Computed values

At the r2SCAN meta-GGA level, Ni$_{2}$Co$_{10}$Mn$_{3}$Sc$_{3}$ (space group Cm) shows a magnetization M of 1.52 μ_B/atom.
According to r2SCAN meta-GGA, Cr$_{2}$Mn$_{2}$Sr$_{4}$O$_{11}$ (space group I4mm) has a magnetization M of 0.35 μ_B/atom.
At the r2SCAN meta-GGA level, Rh$_{3}$MnN (space group Pm$\bar{3}$m) shows a magnetization M of 1.20 μ_B/atom.
According to r2SCAN meta-GGA, YB$_{3}$C (space group Cmmm) has a magnetization M of 0.00 μ_B/atom.